With HSE06 + spin-orbit coupling, we obtain for holes in the valence band of InS in Pnnm a S (300 K, doping 1e+18 cm⁻³) of 491 uV/K, a S (300 K, doping 1e+19 cm⁻³) of 295 uV/K, a S (300 K, doping 1e+20 cm⁻³) of 123 uV/K and a S (300 K, doping 1e+21 cm⁻³) of 31 uV/K. With r2SCAN + spin-orbit coupling, we obtain for electrons in Bi3NbO7 in C2221 a S (300 K, doping 1e+18 cm⁻³) of -483 uV/K, a S (300 K, doping 1e+19 cm⁻³) of -293 uV/K, a S (300 K, doping 1e+20 cm⁻³) of -154 uV/K and a S (300 K, doping 1e+21 cm⁻³) of -71 uV/K. Calculations on electrons in As2O5 in P41212 with HSE06 + spin-orbit coupling yield a S (300 K, doping 1e+18 cm⁻³) of -371 uV/K, a S (300 K, doping 1e+19 cm⁻³) of -184 uV/K and a S (300 K, doping 1e+20 cm⁻³) of -54 uV/K. With r2SCAN + spin-orbit coupling, we obtain for holes in the valence band of LaBiO4 in C2/c (remark: The undoped crystal's own electrons and holes change the coefficient by 10 μV/K or more up to 10¹⁸ per cm³ at 900 K, and the second set's often at heavier doping and lower temperature too. Those values hang on the gap, and on giving electrons and holes the same relaxation time. r2SCAN usually makes a gap too narrow. HSE06 gives these bands a gap of 2.49 eV) a S (300 K, doping 1e+18 cm⁻³) of 722 uV/K, a S (300 K, doping 1e+19 cm⁻³) of 524 uV/K, a S (300 K, doping 1e+20 cm⁻³) of 329 uV/K and a S (300 K, doping 1e+21 cm⁻³) of 159 uV/K. Calculations on holes in the valence band of SrGa2B2O7 in Cmcm with HSE06 + spin-orbit coupling yield a S (300 K, doping 1e+18 cm⁻³) of 747 uV/K, a S (300 K, doping 1e+19 cm⁻³) of 549 uV/K, a S (300 K, doping 1e+20 cm⁻³) of 352 uV/K and a S (300 K, doping 1e+21 cm⁻³) of 170 uV/K. Calculations on holes in RbLuS2 in R-3m with r2SCAN + spin-orbit coupling yield a S (300 K, doping 1e+18 cm⁻³) of 503 uV/K, a S (300 K, doping 1e+19 cm⁻³) of 311 uV/K, a S (300 K, doping 1e+20 cm⁻³) of 156 uV/K and a S (300 K, doping 1e+21 cm⁻³) of 45 uV/K.